compound & space group & case & functional & remark & surface energy γ [J m⁻²] \\
\hline
CaIr2Si2 & I4/mmm & (001) surface & r2SCAN & - & 1.35 \\
Pb3Au & I-42m & (211) facet & r2SCAN+rVV10 & - & 0.60 \\
GaP3O9 & Cc & (111) surface & r2SCAN & may be polar & 1.01 \\
AlMoHf & Amm2 & (111) facet & r2SCAN & - & 2.32 \\